First-principles data

V2AgO4 (Pmma) was studied in PBE+U, where its formation enthalpy equals -2.03 eV/atom.